Al4NP3 in P3m1, no. 156 by PBEsol → average electron effective mass 0.19 m_0
KLiMg3O4 in Cm, no. 8 by LDA → average electron effective mass 0.38 m_0
ordered BaS0.8Se0.2 in C2/m, no. 12 by mTASK (remark: doubtful) → average electron effective mass 0.47 m_0
ZrSi5N8 in R-3m, no. 166 by r²SCAN → average electron effective mass 0.51 m_0
BaRaZrSnO6 in F-43m, no. 216 by LAK → average electron effective mass 0.45 m_0
TlRbHgTe in F-43m, no. 216 by TASK → average electron effective mass 0.52 m_0
BiRhF6 in R-3, no. 148 by r²SCAN → average electron effective mass 1.02 m_0
HgTl2PbBr4 in C2/m by SOGGA → average electron effective mass 0.32 m_0
AgIrS2 in R-3m by r²SCAN → average electron effective mass 0.32 m_0
In2SeBr2Cl2 in Fmmm, no. 69 by LDA → average electron effective mass 0.52 m_0
GaZrCN in R3m, no. 160 by PBEsol → average electron effective mass 0.38 m_0
ordered BeSn0.5Si0.5As2 in I-4, no. 82 by HISS → average electron effective mass 0.29 m_0